Simulation summary

HSE06 run on Al2SiO5 in Cmcm, no. 63 finished: average electron effective mass = 0.41 mₑ
PBEsol run on Sc3TiNiPd3 in C2/c, no. 15 finished: average volume per atom = 16.4 Å3/atom
HSE06 run on RbNa2TaSe4(1 0 0) surface in I-42m, no. 121, 11.3-Å-thick slab finished: ionization energy = 6.32 eV
r2SCAN run on Han purple (BaCuSi2O6) in I4/mmm, no. 139, neutral H at an interstitial site (H_i), supercell of 40 atoms finished: largest displacement of a host atom = 0.139 Å